Computed values

[LDA + Kubo-Greenwood on PBEsol geometries] IrSi [Pnma], chemical (antisite) disorder, long-range order parameter S = 0.90, with 1 fully ordered and 0 fully disordered, static lattice, directionally averaged (remark: not checked against measurements; part may come from the host's own distortion; a cell changed shape, which a film might not allow): residual resistivity = 231 μΩ cm